With r2SCAN, we obtain for L12 Ni₃Fe a density of states within about 0.2 eV of the Fermi level of 0.586 states/eV per atom, a spin polarisation near the Fermi level of -58.49 % and a largest spin moment on one atom of 3.135 μB. Measurements on Ni3Fe (Pm-3m) find an ordered moment of 2.97 μB (Cu3Au type, for Fe, ordered, neutron diffraction). With PBE, we obtain for PtIrSi (space group No. 216) a density of states within about 0.2 eV of the Fermi level of 0.309 states/eV per atom and a mean Fermi velocity of 10.07 10⁵ m/s.